We ran GGA-PBEsol on RuPdGaAl (space group F-43m) and found that its electronic DOS in a window of about ±0.2 eV centered on the Fermi energy is 0.379 states/eV per atom, its mean Fermi speed is 4.799 10⁵ m/s, its polycrystalline shear modulus in the Voigt-Reuss-Hill approximation is 72.54 GPa, its Young's modulus E in the Hill approximation is 194.1 GPa, its elastic stiffness constant C11 is 256.6 GPa and its elastic stiffness constant C12 is 170.3 GPa.
We ran DFT-LDA on SeSn (space group R-3m) (at the lattice parameters of GeSe) and found that its electronic DOS in a window of about ±0.2 eV centered on the Fermi energy is 0.292 states/eV per atom and its mean Fermi speed is 6.843 10⁵ m/s.
When OSc2Ti (space group P6_3/mmc) (at the lattice parameters of Sc2ZrO) is calculated with r²SCAN, the electronic DOS in a window of about ±0.2 eV centered on the Fermi energy is 0.927 states/eV per atom.
When CuZr2Sb3 (space group P-4m2) is calculated with HSE, the electronic DOS in a window of about ±0.2 eV centered on the Fermi energy is 0.297 states/eV per atom.
When Nb4V2C3 (space group P31m) is calculated with mBEEF, the electronic DOS in a window of about ±0.2 eV centered on the Fermi energy is 0.413 states/eV per atom.
We ran revTPSS on Hf2Ir (space group I4/mcm) and found that its electronic DOS in a window of about ±0.2 eV centered on the Fermi energy is 0.899 states/eV per atom.
We ran HSE on ErPtBi (space group F-43m) (+1% biaxial strain in the (001) plane) and found that its electronic DOS in a window of about ±0.2 eV centered on the Fermi energy is 0.031 states/eV per atom, its DOS spin polarization near E_F is -7.32 % and its largest on-site spin moment is 3.022 μ_B.
We ran HSE on Al3Ca2Rh (space group R-3m) and found that its electronic DOS in a window of about ±0.2 eV centered on the Fermi energy is 0.383 states/eV per atom.
We ran AM05 on AgAl (space group P4mm) and found that its electronic DOS in a window of about ±0.2 eV centered on the Fermi energy is 0.341 states/eV per atom.
We ran HSE on NbInSn (space group Cmcm) (on the lattice of ZrInSn) and found that its electronic DOS in a window of about ±0.2 eV centered on the Fermi energy is 0.269 states/eV per atom.
We ran GGA-PBEsol on SnCdS2 (space group P3m1) (on the lattice of SnHgS2) and found that its electronic DOS in a window of about ±0.2 eV centered on the Fermi energy is 0.204 states/eV per atom.
When AlO2STi4 (space group P-6m2) is calculated with r²SCAN, the electronic DOS in a window of about ±0.2 eV centered on the Fermi energy is 0.582 states/eV per atom.